Simulation summary

[DD-PBE0 on HSE06 geometries] B1 MgO, Mg vacancy defect paired with F replacing O, charge +2, spin 3/2, about C2v symmetry, nucleus: Mg with 6 O at 2.00 to 2.25 Å, 2.25 Å from the atom with the most spin, mean of 2 alike (remark: HSE06, which gave the structure, may spread the hole too far; the isotropic part lacks core polarization): isotropic ²⁵Mg hyperfine coupling a = 1.83 MHz, axial ²⁵Mg hyperfine coupling b (A∥ = a + 2b) = -0.29 MHz
[PBEsol on HSE06 geometries] theta-Al2O3, Mg replacing Al paired with F replacing O, charge +1, spin 1/2, on the O site with 3 Al at a mean 1.83 Å and the Al site with 6 O at a mean 1.93 Å, about C1 symmetry, nucleus: Mg with 5 O at 1.93 to 2.10 Å and 1 F at 2.13 Å, part of the defect, 2.1 Å from the atom with the most spin (remark: HSE06, which gave the structure, may spread the hole too far; the isotropic part lacks core polarization): isotropic ²⁵Mg hyperfine coupling a = 1.51 MHz, axial ²⁵Mg hyperfine coupling b (A∥ = a + 2b) = -0.13 MHz
[DD-PBE0 on HSE06 geometries] 4H-SiC (P63mc), Mg on Si's site next to Si on C's site, 4H polytype, charge +3, spin 1/2, on the quasi-cubic site of C and the quasi-cubic site of Si, about Cs symmetry, nucleus: Mg with 3 C at 2.15 to 2.52 Å and 3 Si at 2.37 to 2.39 Å, part of the defect, 2.37 Å from the atom with the most spin (remark: the isotropic part lacks core polarization): isotropic ²⁵Mg hyperfine coupling a = -4.38 MHz, axial ²⁵Mg hyperfine coupling b (A∥ = a + 2b) = -4.20 MHz
[PBEsol on HSE06 geometries] β-Ga2O3, Mg replacing Ga paired with In replacing Ga, charge +1, spin 1, on the Ga site with 6 O at a mean 2.00 Å and the Ga site with 6 O at a mean 2.00 Å, about C1 symmetry, nucleus: Mg with 6 O at 1.96 to 2.15 Å, part of the defect, 2.15 Å from the atom with the most spin (remark: the isotropic part lacks core polarization): isotropic ²⁵Mg hyperfine coupling a = 1.67 MHz, axial ²⁵Mg hyperfine coupling b (A∥ = a + 2b) = 0.05 MHz